Q: What does r²SCAN give for Hf3C2Te (space group P63/mmc)?
A: The weighted surface energy of the Wulff shape is 1.18 J m-2, the area fraction of the dominant facet family in the Wulff shape is 51 %, the ECS flatness is 2.3, the elongation of the equilibrium crystal shape is 1, the sphericity of the equilibrium crystal shape is 0.81 and the 5 nm particle formation energy is -0.800 eV atom⁻¹.

Task: estimate the r²SCAN result for the Y-Ni-Zn compound YNi4Zn (space group Cmmm).
Answer: ρ_calc 7.86 g/cm^3, decomposition energy ΔE_d (compound minus competing phases) -7 meV per atom, cohesive energy per atom 4.39 eV atom⁻¹ and total DOS at the Fermi energy 0.68 per eV per atom

Q: What does r²SCAN give for GdAg15Al7[BO3(OH)](BO4)7 (space group P1) (remark: the magnetic order is undecided)?
A: The maximum on-site magnetic moment is 6.78 μB, the spontaneous magnetization is 0.12 T and the E(lowest non-FM order) − E(FM) is 0.0 meV per magnetic atom.

Task: estimate the r²SCAN+rVV10 result for W2O3(PO4)2 (space group P42/m).
Answer: total magnetic moment per atom 0.00 μB per atom

Task: estimate the r²SCAN result for the (2-1-13) surface plane of lithium aluminum tantalum oxide (LiAl2TaO6) (space group R3).
Answer: surface energy γ 1.67 J m-2

Task: estimate the r²SCAN result for BaAuGe (space group P63/mmc).
Answer: rigidity modulus 23 GPa and Young's modulus E 59 GPa

Q: What does r²SCAN give for Sc4O4N (space group R-3m)?
A: The rigidity modulus is 85 GPa and the Young's modulus E is 220 GPa.

Q: What does r²SCAN+rVV10 give for silver aluminum bromide (AgAl2Br8) (space group C2/m)?
A: The ρ_calc is 3.84 g/cm^3, the decomposition energy ΔE_d (compound minus competing phases) is 11 meV per atom and the cohesive energy per atom is 3.03 eV atom⁻¹.